Formula	Symmetry	System	Method	Remark	Result	measured
BPO$_{4}$	Pc, no. 7	-	DFT-PBE	-	ρ$_{calc}$ 2.68 g/cm3; E$_{hull}$ (compound itself excluded from the hull) 8 meV atom⁻¹; energy of cohesion 5.98 eV per atom	BPO4 (high-cristobalite type, I-4): density 2.802 g/cm³ (X-ray density)
cesium iron vanadium selenide (CsFeVSe$_{4}$)	I-4, no. 82	-	DFT (r2SCAN)	-	net spin moment 0.00 Bohr magnetons per atom	-
S3Cl4O4	P1	-	the learned potential PET-MAD, at its own relaxed structure and not DFT's	-	volume after relaxation with a machine learning potential 27.62 Å^3/atom; MLIP formation energy (MLIP-relaxed structures) -0.646 eV per atom; ΔE$_{MLIP}$ vs. competing phases (all phases MLIP-relaxed) 108 meV atom⁻¹	-
Li8Ni15Sn4O27	P1	-	r2SCAN+U	-	ρ$_{calc}$ 5.96 g/cm3; E$_{hull}$ (compound itself excluded from the hull) 64 meV atom⁻¹	-
potassium magnesium aluminum fluoride (KMgAlF$_{6}$)	Imma, no. 74	-	DFT (r2SCAN)	-	formation energy per atom -3.71 eV per atom	-
potassium rhodium tin bromide (KRhSnBr$_{6}$)	P1, no. 1	-	vdW-DF-cx	-	formation energy per atom -0.85 eV per atom	-
LaZr2S4	P2/m	-	DFT (r2SCAN)	-	ρ$_{calc}$ 4.66 g/cm3; E$_{hull}$ (compound itself excluded from the hull) 85 meV atom⁻¹; energy of cohesion 5.90 eV per atom; electronic density of states at the Fermi level N(E$_{F}$) 0.53 per eV per atom	-
lutetium nickel oxide (LuNi$_{2}$O$_{4}$)	I4$_{1}$/a, no. 88	-	DFT (r2SCAN)	-	formation energy per atom -2.10 eV per atom	-
cotunnite-type ZrO$_{2}$	-	compare: structure	LDA against the same structure	-	LDA energy above the lower-energy polymorph in the trial report 42 meV atom⁻¹	-
cubic CsPbCl3	Pm-3m	-	DD-r2SCANH with spin-orbit coupling	-	DD-r²SCANH E$_{g}$(min. direct) − E$_{g}$(fundamental) 0.00 eV	-
LiOsWO6	P42nm	-	DFT (r2SCAN)	-	mean atomic volume 10.9 Å^3/atom	-
intermetallic Li$_{3}$Ga$_{4}$	P-4m2, no. 115	-	DFT (r2SCAN)	-	ρ$_{calc}$ 4.46 g/cm3; energy of cohesion 2.65 eV per atom; electronic density of states at the Fermi level N(E$_{F}$) 0.19 per eV per atom	-
Sr2MnP2	Ibam	-	DFT (r2SCAN)	-	net spin moment 0.00 Bohr magnetons per atom	-
NaP$_{2}$ON$_{3}$	P1, no. 1	-	hybrid DFT (HSE06)	-	formation energy per atom -0.96 eV per atom	-
Ca4Fe3O9	Cm	-	DFT (r2SCAN)	-	net spin moment 0.00 Bohr magnetons per atom	-
KBOS	C2, no. 5	-	DFT-PBE	-	formation energy per atom -1.61 eV per atom	-
intermetallic SmAcAl	Pnma, no. 62	-	DFT (r2SCAN)	4f moments left out	net spin moment 0.00 Bohr magnetons per atom	-
silver cadmium iodide (Ag$_{2}$CdI$_{4}$)	I-42m, no. 121	-	r2SCAN+rVV10	-	mean atomic volume 36.6 Å^3/atom	-
intermetallic TiMo	Fd-3m, no. 227	-	DFT (r2SCAN)	-	ρ$_{calc}$ 7.45 g/cm3; energy of cohesion 5.22 eV per atom; electronic density of states at the Fermi level N(E$_{F}$) 1.29 per eV per atom	-
CuHgSBr	Pmma, no. 51	-	HSE06+D3	-	calculated E$_{gap}$ 2.04 eV	-
Cs$_{2}$FeO(PO$_{4}$)	Ama2, no. 40	-	r2SCAN+U	-	formation energy per atom -2.27 eV per atom	-
sodium vanadium selenide (Na$_{2}$VSe$_{2}$)	P-3m1, no. 164	-	r2SCAN+rVV10	-	net spin moment 0.60 Bohr magnetons per atom	-
calcium gallium nitride (CaGa$_{2}$N$_{2}$)	P6$_{3}$/mmc, no. 194	-	DFT (r2SCAN)	-	formation energy per atom -0.77 eV per atom	-
yttrium copper telluride (YCuTe$_{2}$)	P3m1, no. 156	-	hybrid DFT (HSE06)	-	calculated minimum direct band gap 2.19 eV; ρ$_{calc}$ 5.93 g/cm3; E$_{hull}$ (compound itself excluded from the hull) 19 meV atom⁻¹	-